Simulation summary

reduced-density amorphous InGaZnO4 (ρ = 5.53 g cm⁻³), In atom (bonded to 5 O; to 6 O without the defect; 2.58 Å from the defect) at an O vacancy holding one H (charge +1; as H on metal; the missing O was bonded to 2 In, 1 Ga and 1 Zn; nearest metals Ga at 1.7 Å, Zn at 2.0 Å, In at 2.6 Å, In at 2.9 Å and Ga at 3.2 Å)
functional: r2SCAN
remark: such values missed their lab check, which had only other elements; a learned potential made the glass
¹¹⁵In NMR quadrupolar coupling parameter C_Q: 172 MHz
electric-field-gradient (EFG) asymmetry η: 0.27

TiTaN2 [I4_1/amd], V(N)-mediated Ni(N) diffusion, an ordered alloy
functional: RPBE on r²SCAN geometries
remark: the same calculation in r2SCAN missed its lab check
activation energy of diffusion at a fixed vacancy concentration: 2.13 eV

α-cristobalite SiO2(101) with 4.9 single silanols per nm², etch step (*O)3SiH + HCl(g) → (*O)2SiHCl + *OH (HCl breaking the Si-O back bond), 1.63 nm² cell
functional: rev-vdW-DF2//r²SCAN+rVV10
remark: not checked against measurements
ΔE_ads prior to reaction (< 0 when bound): -0.47 eV
product energy minus the sum of the isolated reactant energies: 0.68 eV
ΔEr for the best of the sites examined (separated reactants to product): 0.05 eV

T-phase (P42/nmc) ZrO2 (112) film with 8 layers of metal ions and vacuum on both sides, indexed on a 3.6 × 3.6 × 5.2 Å cell, with 3 NH3 taken up on each face per 37 Å² cell
functional: r²SCAN+rVV10
remark: not checked against measurements; it may have no barrier to the lower form; some molecules are loosely bound and turn easily; sensitive to the arrangement of H; only metastable; the k-mesh can miss a band edge
two-surface average ionization energy (IE): 4.94 eV
electron affinity E_vac − EC (avg. of both sides): 0.86 eV
calculated Eg (counting any surface states): 4.08 eV

amorphous Ga-Zn oxide (Ga:Zn = 2:1), H atom (of a hydroxyl; nearest O at 1.017 and 1.59 Å; its O has Zn at 1.91 Å (which has 4 O), Zn at 1.95 Å (4 O), Zn at 2.07 Å (4 O)) at interstitial H (charge +1; as a hydroxyl; nearest metals Zn at 2.2 Å, Zn at 2.4 Å, Zn at 2.5 Å, Ga at 2.7 Å and Zn at 2.9 Å)
functional: r2SCAN
remark: such values missed their lab check, which had only other elements; a learned potential made the glass
²H quadrupolar coupling constant (C_Q): 0.159 MHz
electric-field-gradient (EFG) asymmetry η: 0.05

amorphous In-Ga-Zn oxide (In:Ga:Zn = 5:1:6), O atom (bonded to 2 In and 1 Zn at 1.96 to 2.12 Å), defect-free, quenched sample 3
functional: r2SCAN
remark: such values missed their lab check; a learned potential made the glass
¹⁷O quadrupole coupling C_Q (eQV_zz/h): 5.42 MHz
electric-field-gradient (EFG) asymmetry η: 0.18

a 4-atom Cu cluster on Ta(110), lowest form found, unreacted with the surface
functional: RPBE
remark: the same calculation in r2SCAN+rVV10 missed its lab check
Eb = [n E_adatom/slab − E_cluster/slab − (n − 1) E_slab]/n: 0.05 eV
ΔE for detaching one adatom to infinite separation on the surface: 0.08 eV
ΔE per atom relative to bulk metal: -0.27 eV
Eb = (E_slab + n E_atom − E_cluster/slab)/n: 3.31 eV
energy to split into supported clusters of 2 and 2 atoms: 0.13 eV

reaction Ti(N(CH3)2)(Cp)* → Ti(Cp)* + N(CH3)2* on Si/Ti-terminated C54-TiSi2(131) (axes a < b < c)
functional: harmonic transition-state theory on optB88-vdW//rev-vdW-DF2
remark: the same calculation in rev-vdW-DF2 missed its lab check on barriers
log10 of the rate constant of the forward reaction in s⁻¹ at 200 °C: -0.9
log10 of the rate constant of the forward reaction in s⁻¹ at 300 °C: 1.7
log10 of the rate constant of the forward reaction in s⁻¹ at 400 °C: 3.4
log10 of the reverse rate constant in s⁻¹ at 300 °C, per site at unit coverages: 7.5

amorphous Ga-Zn-O with Ga:Zn = 1:5, O atom (bonded to 1 Ga and 2 Zn at 1.79 to 1.97 Å), defect-free, quenched sample 2
functional: HSE06 on r²SCAN geometries
remark: such values missed their lab check; a learned potential made the glass
¹⁷O quadrupole coupling C_Q (eQV_zz/h): 4.25 MHz

reaction SiCH2CHCH2* → CH2CHCH2* + Si* on Si-terminated MnP-type RhSi(011) (axes b < a < c)
functional: harmonic transition-state theory on RPBE//rev-vdW-DF2
remark: no saddle was found on the path
log10 of the rate constant of the forward reaction in s⁻¹ at 200 °C: 10.8
log10 of the rate constant of the forward reaction in s⁻¹ at 300 °C: 11.4
log10 of the rate constant of the forward reaction in s⁻¹ at 400 °C: 11.8
log10 of the reverse rate constant in s⁻¹ at 300 °C, per site at unit coverages: 11.6

the sixth intermediate in the aqueous cleavage of the Si-N bond of Si(NHSiH3)2F-NHSiH3 (a cluster model of silicon nitride) by water (helped by H3PO4), 3 further explicit waters, etchant at 1 mol/L, associative path; at this point: adduct
functional: ωB97M-V/SMD//B3LYP-D4
Wiberg bond index (WBI) for the Si-N bond to the departing group: 0.47
IAO atomic charge at the Si centre: 1.80 e
q_IAO(leaving N): -0.94 e
WBI of the newly formed Si–O bond: 0.71

H-transfer step from adsorbed CH3NC to the Ni(111) surface, CH3NC* → CH2NC* + H*
functional: r²SCAN+rVV10//rev-vdW-DF2
remark: the same calculation in rev-vdW-DF2 missed its lab check
transition-state energy relative to the adsorbed reactant: 1.07 eV

gaseous BMeBr⁺, singlet, cation of: bromo(methyl)boron
functional: ωB97X-D3(BJ)
ZPE: 1.083 eV
min. harmonic vib. freq.: 275 cm-1
ω_max (harmonic): 3117 cm-1

the gas-phase dissociative ionization e⁻ + TaHCl → TaCl⁺ + H + 2 e⁻
functional: ωB97M-V//ωB97X-D3(BJ)
remark: not checked against measurements; a ground state's spin is unsure
0 K thermochemical threshold energy: 10.38 eV

bare monoclinic WO3(001), ordered monolayer of the thiol C10H5F17S (R-SH → RS* + H*, R = 1H,1H,2H,2H-perfluorodecyl, H* on a surface anion), 1.84 molecules per nm², 1 per cell
functional: r²SCAN+rVV10 on rev-vdW-DF2 geometries
remark: not checked against measurements; protons moved, so the layer isn't quite the equation's product
grafting energy per molecule from the vapour onto the ungrafted surface (favourable when negative): -1.86 eV

Si27C18O45H54 model of organosilicate glass (SiCOH) with a methyl-to-silicon ratio of 2:3, reaction Si-CH3 + H2O → Si-OH + CH4 of one molecule with one Si-CH3 bond, at one 1.84 Å bond picked for a low product, with the attacked Si bonded to 3 O and 1 C, and the leaving C to 3 H and 1 Si at angles of 107°, 112° and 113° to the bond
functional: transition-state theory on r²SCAN+rVV10
remark: not checked against measurements; the glass is a bond-switching model; no tunnelling or back reaction
common logarithm of the preexponential factor A in s⁻¹ (T = 900 °C, zero-point contribution included): 12.3